Computed values

1. (2×2)-O_hcp/Ru(0001) at θ_O = 0.25, P atom (bonded to 3 H, and to Ru of the surface) of intact adsorbed PH3, coverage = 0.99/nm2: PBEsol ΔSCF on r2SCAN+rVV10 geometries (remark: not checked against measurements; at best metastable, as a reacted form is lower) XPS chemical shift of P 2p3/2 vs. P bonded to 3 H in PH3(g) (adsorbate-free surface work function added) -1.30 eV